Simulation summary

Compound & Symmetry & Theory & Remark & Result \\
\hline
BiSr3As & Pmmn, no. 59 & r2SCAN+SOC & - & valence-band spin-splitting energy 0.00 meV; valence-band spin-splitting coefficient α 0.00 eV Å; SOC-induced conduction-band spin splitting 0.00 meV; spin-splitting strength α in the conduction band 0.00 eV Å \\
CrNbB2 & Amm2, no. 38 & r2SCAN & - & ⟨ε_2^inter⟩ (800–2500 nm) 33 \\
SrCaSmBiO6 & P-1 & HSE06 & 4f levels left out & calculated lowest direct bandgap 3.87 eV; calculated electronic band gap E_g with SOC included 3.63 eV; calculated min. direct gap (incl. SOC) 3.88 eV \\
Ni2LaGe & R-3m, no. 166 & r2SCAN & - & average net Bader charge per La atom 1.44 e; average net Bader charge per Ni atom -0.51 e; average net Bader charge per Ge atom -0.42 e \\
MoTa3S6 & P6_322, no. 182 & r2SCAN & - & logarithmic derivative of the magnetic moment with respect to volume 1.40; bulk modulus 117 GPa \\
Al2Se3O9 & P6_3/m, no. 176 & HSE06 & - & calculated E_g 6.37 eV \\
NpNiTbO6 & P-31c, no. 163 & r2SCAN+U shifted to the HSE06 gap & - & ordinary-ray index of refraction at a wavelength of 589 nm 2.37; index of refraction along c at a wavelength of 589 nm 2.22 \\
BaAuVTe3 & P21/m & r2SCAN+rVV10 & - & barium 5d density of states at the Fermi energy per eV per barium atom 0.059; gold 5d density of states at the Fermi energy per eV per gold atom 0.12; vanadium 3d density of states at the Fermi energy per eV per vanadium atom 1.24; tellurium 5s density of states at the Fermi energy per eV per tellurium atom 0.006; tellurium 5p density of states at the Fermi energy per eV per tellurium atom 0.21 \\
Mg2Na2SbP & P4mm, no. 99 & r2SCAN & - & V/N 24.3 Å3/atom \\
EuLaH5 & I4_1md, no. 109 & r2SCAN & - & La 5d orbital occupancy per atom 1.8; occupied La 5d band center relative to the Fermi level -3.96 eV; La 4f orbital occupancy per atom 0.2; occupied La 4f band center relative to the Fermi level -3.08 eV; Eu 5d orbital occupancy per atom 1.4; occupied Eu 5d band center relative to the Fermi level -3.88 eV \\
CuNa2O2 & Immm, no. 71 & r2SCAN+U & - & V/N 13.0 Å3/atom \\
Gd5Si4 & Pnma, no. 62 & r2SCAN & - & Gd 5d orbital occupancy per atom 2.2; occupied Gd 5d band center relative to the Fermi level -1.99 eV; Gd 4f orbital occupancy per atom 7.0; occupied Gd 4f band center relative to the Fermi level -5.19 eV; Si 3p orbital occupancy per atom 3.0; occupied Si 3p band center relative to the Fermi level -2.23 eV \\
Ca5Si2N6 & C2/m & HSE06 & - & calculated lowest direct bandgap 3.76 eV; calculated electronic band gap E_g with SOC included 3.72 eV \\
Sn4Ir3NiBa2 & P-4m2, no. 115 & r2SCAN & - & Sn 5s orbital occupancy per atom 1.5; occupied Sn 5s band center relative to the Fermi level -7.73 eV; Sn 5p orbital occupancy per atom 2.9; occupied Sn 5p band center relative to the Fermi level -3.16 eV \\
C19H17NO3 & P-1, no. 2 & r2SCAN+rVV10 & - & N 2p orbital occupancy per atom 3.7; centre of gravity of the occupied N 2p states with respect to the top of the valence band -6.00 eV \\
Cs2LaTa6O3Br15 & P-31c & r2SCAN+rVV10 & - & energy above hull (E_hull) 0.0 meV per atom; cohesive energy (E_coh) 4.92 eV/atom; density ρ 6.48 g/cm³; ΔE_f with SOC -1.713 eV/atom \\